{"formula": "orthorhombic Sr₂Fe₂O₅", "sg": "Ima2, no. 46", "xc": "r²SCAN+U", "density [g/cc]": 4.98}
{"formula": "rhombohedral FeV(BO₃)₂", "sg": "R32, no. 155", "xc": "r²SCAN+U", "density [g/cc]": 4.14, "E_compound − E_competing phases [meV per atom]": 0}
{"formula": "SnWO3", "sg": "P1", "xc": "r²SCAN+rVV10", "density [g/cc]": 7.91, "E_compound − E_competing phases [meV per atom]": 41, "cohesive energy per atom [eV atom⁻¹]": 5.95}
{"formula": "monoclinic BiSbF", "sg": "C2/m, no. 12", "xc": "r²SCAN+rVV10", "density [g/cc]": 7.85, "E_compound − E_competing phases [meV per atom]": 39, "cohesive energy per atom [eV atom⁻¹]": 3.23, "N(EF) [per eV per atom]": 0.07}
{"formula": "triclinic CuZnNiO₃", "sg": "P1̄, no. 2", "xc": "r²SCAN+U", "density [g/cc]": 6.28, "E_compound − E_competing phases [meV per atom]": 52}
{"formula": "monoclinic YNbF₆", "sg": "C2/m, no. 12", "xc": "r2SCAN meta-GGA", "density [g/cc]": 4.13, "E_compound − E_competing phases [meV per atom]": 85, "cohesive energy per atom [eV atom⁻¹]": 5.69}
{"formula": "monoclinic Ni₂HfO₄", "sg": "P2₁/c, no. 14", "xc": "r²SCAN+U", "density [g/cc]": 7.93, "E_compound − E_competing phases [meV per atom]": 48}
{"formula": "Cu3AsP", "sg": "P4/nmm", "xc": "r²SCAN+rVV10", "density [g/cc]": 6.75, "E_compound − E_competing phases [meV per atom]": 108, "cohesive energy per atom [eV atom⁻¹]": 3.76, "N(EF) [per eV per atom]": 0.41}